Simulation summary

CoSrSeO6 (11-20) [P312, no. 149], t_film = 9.7 Å by r2SCAN → ionisation energy 6.8 eV
AlGa2B2As5 (010) [Cm, no. 8], t_film = 5.6 Å by TM → ionisation energy 5.2 eV
Tl5F3Br2 (010) [C2/m, no. 12], t_film = 8.6 Å by HSE03+SOC → ionisation energy 5.8 eV
tetragonal perovskite SrCsCl3 (100), t_film = 15.5 Å by MS1 → ionisation energy 7.0 eV
Y2Te3 (100) [Fddd, no. 70], t_film = 8.6 Å by HISS → ionisation energy 5.7 eV
RhAsTe, (001) surface slab, ~12 Å thick, outermost As replaced by P by WC → ionisation energy 4.9 eV
GaSrN (100) [P4/nmm, no. 129], t_film = 5.7 Å by WC → ionisation energy 3.5 eV
Rb3RhH6 [Fm-3m], (110) surface, 12.2 Å film by r2SCAN → ionisation energy 3.7 eV
Cd2OSe [Cmc21], (110) surface, 7.2 Å film by HSEsol (remark: doubtful: this k-mesh is coarse for a metal) → ionisation energy 6.5 eV
FeRaLiF6 (11-20) [P312, no. 149], t_film = 10.6 Å by r²SCAN+rVV10 → ionisation energy 7.5 eV
Cd2BaCs2Te4 (010) [C2/m, no. 12], t_film = 7.1 Å by HSE12 → ionisation energy 3.8 eV
Ni2MnS6 [C2/m, no. 12], freestanding sheet, number of layers: 2 by rVV10 → ionisation energy 5.9 eV
Y2SrF8 (001) [C2, no. 5], t_film = 10.3 Å by HSE06 → ionisation energy 9.7 eV
CsPb2Cl5 [Immm], (100) surface, 8.7 Å film by HLE16 → ionisation energy 8.0 eV
FePSe (001) [P2_1/c, no. 14], t_film = 10.6 Å by r²SCAN+rVV10 → ionisation energy 5.3 eV
HgRbF2Br (010) [P2_1/m, no. 11], t_film = 4.8 Å by LDA → ionisation energy 6.4 eV
InGa3N2As2 [R3m], (11-20) surface, 3.6 Å film by PBEsol → ionisation energy 5.4 eV
Sb6S3Se2Te4 [Cm, no. 8], freestanding sheet, 1 layer thick by LDA (remark: doubtful) → ionisation energy 5.2 eV
zircon-type ScVO4 [I41/amd], (110) surface, 9.6 Å film by PBEsol → ionisation energy 7.8 eV
Cr2Ta2O11 [R-3m, no. 166], freestanding sheet, number of layers: 2 by r²SCAN+D3(BJ) → ionisation energy 8.7 eV
KSbF6 (001) [Fm-3m, no. 225], t_film = 4.5 Å by PBEsol → ionisation energy 9.4 eV
HfSnSe4 [P21/m], sheet, 2 layers by HSE06+D3 → ionisation energy 6.4 eV
Cd3SSeTe (100) [Imm2, no. 44], t_film = 8.7 Å by PBEsol → ionisation energy 5.4 eV
ScInSe2 [R3m], (11-20) surface, 7.6 Å film by HSE06 → ionisation energy 5.1 eV